At the r²SCAN+rVV10 level, a surface Pt atom (bonded to 9 Pt, and to Cl of the adsorbate; level with the adsorbate-free surface's top heavy atom; one of 4 alike) beside the adsorbed product of the step BCl3 → BCl2* + Cl* on bare (111)-oriented platinum surface (coverage 0.94 per nm²) (remark: the program warned about the relaxation's electronic state; the product may have lower forms) shows a d_min(Pt–Pt) of 2.67 angstrom, a max. Pt-Pt bond distance of 3.02 angstrom and a platinum–chlorine bond distance to the adsorbate of 2.47 angstrom.